First-principles data

Crystal & System & Functional & Remark & Result \\
\hline
α-cristobalite SiO2(101) with 4.9 single silanols per nm² & C atom (in C10H25HfN2O; bonded to 3 H and N; C-N 1.44 Å) of the adsorbed product of the step O-Hf(NEtMe)3* + tBuOH → O-Hf(NEtMe)2(OtBu)* + HNEtMe (earlier: Hf(NEtMe)4 binds at O-H and loses NEtMe as HNEtMe), coverage 0.61 per nm² & PBEsol ΔSCF on r2SCAN+rVV10 geometries & not checked against measurements; the product may have lower forms & core-level shift of C 1s, referenced to C bonded to 3 H and N in isolated Hf(NEtMe)4, mean of 4 such atoms -0.18 eV \\
hydroxylated monoclinic HfO2(001), with 7.6 bridging OH per nm² & C atom (in C8H26N4Zr; bonded to 3 H and N; one of 8 alike) of reacted Zr(NMe2)4 (turned into C8H26N4Zr (with H2 from the slab, on O)), coverage 0.95 per nm² & r2SCAN ΔSCF on r2SCAN+rVV10 geometries & not checked against measurements; other products may be lower & C 1s core-level binding-energy shift relative to C bonded to 3 H and N in gaseous Zr(NMe2)4, averaged over 8 such atoms 0.39 eV; initial-state part of the C 1s shift (relative to C bonded to 3 H and N in gaseous Zr(NMe2)4, a mean over 8 such atoms) 1.18 eV; screening contribution to the C 1s CLS vs. C bonded to 3 H and N in gas-phase tetrakis(dimethylamido)zirconium, mean of 8 such atoms -0.79 eV \\